Simulation summary

BaAuBiSe3(010) surface (P2_1/m, no. 11), 8.5 Å thick film; SCAN+rVV10 (remark: doubtful: it includes the strain energy of another functional's geometry); surface energy γ: 0.32 J/m2
Au5Ag4 (I4/mmm), (100) surface, 13.0 Å film; r2SCAN+D4; surface energy γ: 1.37 J/m2
Y5Sn3 (I4/mcm), (101) surface, 13.5 Å film; LDA (remark: doubtful: it includes the strain energy of another functional's geometry); surface energy γ: 1.14 J/m2
NbCo(10-10) surface (P6_3/mmc, no. 194), 12.9 Å thick film; LDA (remark: doubtful: it includes the strain energy of another functional's geometry); surface energy γ: 3.01 J/m2